First-principles data

Compound & Case & Theory & Remark & Result \\
\hline
a-SiO$_2$ surface with OH coverage of 4.1 nm⁻² & etch step (*O)SiF3 + HCl(g) + NH3(g) → *OH + NH3(g) + SiClF3(g) (HCl breaking the last Si-O back bond, with NH3 as the proton's relay; once the site has reacted with 2 HF), scission of the 1.60 Å bond at the Si with starting bonds Si-F 1.56, 1.57, 1.57 Å and Si-O 1.60 Å, in-plane cell area 1.45 nm² & r2SCAN+rVV10 & this method missed its lab check on barriers; a barrierless path may exist; a higher saddle may lie on the way; one patch of a glass that a learned potential made; one site of one small amorphous model; the product is barely a minimum; the saddle covers only a later part of the step; the saddle covers only part of the step; the surface is metastable, as it has a lower form & reverse barrier (from the adsorbed products) 0.00 eV \\
amorphous Ga-Zn oxide (Ga:Zn = 1:1) & O atom (bonded to 4 Zn; 3.72 Å from the defect) at an O vacancy (charge +2; the missing O was bonded to 3 Ga; nearest metals Ga at 1.8 Å, Ga at 1.8 Å, Ga at 2.3 Å, Zn at 3.3 Å and Zn at 3.4 Å) & r²SCAN & such values missed their lab check; a learned potential made the glass; includes a lasting rearrangement of the glass & quadrupole coupling C_Q of ¹⁷O 2.93 MHz; field-gradient asymmetry η 0.67 \\